r2SCANh predicts that LiAuCl2 (R-3m) has a magnetic moment of 0.0 μ_B/atom.